DFT results

Formula & Symmetry & System & Method & Result \\
\hline
ordered LiGa$_{0.5}$Al$_{0.5}$O$_{2}$ & Pc, #7 & - & G₀W₀@r2SCAN, before the exciton & one-shot GW bandgap before subtracting the exciton binding energy 7.48 eV \\
CsKO & F-43m & - & r2SCAN, of the electrons alone, at long wavelengths & RI 1.872; double refraction 0.000 \\
CsI$_{3}$Br$_{3}$ & P1, #1 & - & hybrid DFT (HSE06) & theoretical E$_{g}$ 2.5 eV \\
LiNiH3 & Pm-3m & - & DFT (r2SCAN) & enthalpy of formation -0.3 eV per atom \\
Pb$_{2}$CaBr$_{6}$ & P$\bar{6}$2m, #189 & - & DFT (r2SCAN) & magnetic moment per atom 0.0 μ_B/atom \\
CsNaLi3Cl5 & Pm & - & DFT (r2SCAN) & theoretical density 2.40 g/cm³; decomposition energy (negative if stable) 33 meV atom⁻¹; cohesive energy 3.39 eV per atom \\
Ruddlesden-Popper barium orthoplumbate & - & temperature: 300, carriers: electrons, doping: 19 & AMSET in r2SCAN with spin-orbit coupling & electron mobility at 300 K (AMSET) 32 cm2/V·s; n-type Seebeck coefficient S (10¹⁹ cm⁻³, 300 K, AMSET) -166 μV/K; AMSET power factor at 300 K and optimal electron doping 3.3 μW/(cm K²) \\
silver tetrachlorogallate (AgGaCl$_{4}$) & P$\bar{4}$2c, #112 & - & r2SCAN+D4 & magnetic moment per atom 0.0 μ_B/atom \\
majindeite (Mo$_{3}$Mg$_{2}$O$_{8}$) & - & - & r2SCAN with independent particles and HSE06's gap, at long wavelengths & independent-particle birefringence Δn in the long-wavelength limit 0.537; static refractive index in the independent-particle approximation 2.50 \\
KBaAlF6 & P63mc & - & DFT (r2SCAN) & mean atomic volume 14 Å³ per atom \\
ScBiPbSe$_{4}$ & P2/m, #10 & - & r2SCAN+rVV10 & mean atomic volume 29 Å³ per atom \\
Th$_{2}$PoO$_{6}$ & Imm2, #44 & - & DFT (r2SCAN) & theoretical direct band gap 4.03 eV \\